Computed values

At the DFT-LDA level, monoclinic InSc3O6 (Cm) shows an electron band mass of 0.64 m_e.
According to r2SCAN meta-GGA, rhombohedral AgHg3BiO6 (R-3c) has an electron band mass of 0.58 m_e.
At the r²SCAN+rVV10 level, BeCN2 (I-4m2) shows an electron band mass of 0.74 m_e.
According to DFT (PBEsol), monoclinic YAgS2 (C2/m) (remark: doubtful) has an electron band mass of 0.81 m_e.
According to r²SCAN+SOC, rhombohedral GaAl4P2As3 (R3m) has an electron band mass of 0.34 m_e.
According to DFT-LDA, monoclinic Sr4SiGe3F4 (Pm) has an electron band mass of 0.08 m_e.
According to HISS, cubic FrK2As (Fm-3m) has an electron band mass of 0.13 m_e.
At the GAM level, orthorhombic Ag3Zn6GaB2O12 (I222) shows an electron band mass of 0.26 m_e.
At the DFT (PBEsol) level, Rb2Al2As2O (P-1) shows an electron band mass of 0.21 m_e.
At the DFT (PBEsol) level, LiCu2TaSe4 (P-42m) shows an electron band mass of 0.93 m_e.
According to HLE16, fluorite-type magnesium difluoride (Fm-3m) has an electron band mass of 0.63 m_e.
At the HSE06+D3 level, a two-dimensional structure of trigonal Sn3S5Se (P31m) (2L) shows an electron band mass of 0.35 m_e.
At the r²SCAN+D3(BJ) level, trigonal InSiTe3 (P-31m) shows an electron band mass of 0.28 m_e.
According to DFT (PBEsol), monoclinic ZnCdGe2P2As2 (C2) has an electron band mass of 0.04 m_e.
At the r²SCAN+rVV10 level, a two-dimensional structure of rhombohedral Ca2HgI4 (R-3m) (layer count 1) shows an electron band mass of 0.61 m_e.
According to vdW-DF2, rhombohedral LiAuBr2 (R-3m) has an electron band mass of 0.41 m_e.